Simulation summary

monoclinic Rb₂HPO₄·2H₂O in P2₁/c by DFT-r2SCAN -> electron density-of-states effective mass 0.49 m₀, effective density of states in the conduction band at 300 K 8.6e+18 per cm³, energy offset of the second conduction band from the first 0.72 eV, hole mass 46 m₀, valence-band density-of-states effective mass 22 m₀, N_v at 300 K 2.5e+21 per cm³
tetragonal Hf-Ir-Ga compound HfIr₃Ga₂ in P4/mmm by DFT-r2SCAN -> mean imaginary part of the interband dielectric function from 800 to 2500 nm 12
monoclinic RbZnInAs₂ (rubidium zinc indium arsenide) in C2/m by r2SCAN+rVV10 -> average QTAIM charge of Rb 0.78 e, average QTAIM charge of Zn 0.53 e, average QTAIM charge of In 0.74 e, average QTAIM charge of As -1.03 e
cubic Sc-Pd-Cu-In compound ScPdCuIn in F4̄3m by DFT-r2SCAN -> ΔH_f -0.60 eV per atom
monoclinic Zn-Ga-Al compound ZnGaAl in C2/m by DFT-r2SCAN -> unscreened plasma frequency 9.44 eV, Fermi velocity v_F (rms) 13.2 ×10⁵ m/s, electrical resistivity times electron MFP 7.78 ×10⁻¹⁶ Ω m², minimum plasma frequency 8.56 eV, maximum plasma energy ħω_p 10.81 eV, ρλ product along the best axis 6.18 ×10⁻¹⁶ Ω m²
tetragonal Mg-Zn-In compound Mg₅Zn₂In in I4/mcm by DFT-r2SCAN -> R(450 nm) 84 %, R(550 nm) 83 %, R(633 nm) 83 %, R(650 nm) 84 %
triclinic zinc metavanadate in P1̄ by DFT-r2SCAN -> elastic stiffness constant C44 55.6 GPa, elastic stiffness constant C55 54.5 GPa, elastic stiffness constant C66 40.7 GPa, elastic stiffness constant C14 4.6 GPa, elastic stiffness constant C15 -4.8 GPa, elastic stiffness constant C16 -15.8 GPa
monoclinic Fr₂Tl₃Sb (francium thallium antimonide) in C2/c by DFT-r2SCAN -> average QTAIM charge of Fr 0.70 e, average QTAIM charge of Tl -0.19 e, average QTAIM charge of Sb -0.81 e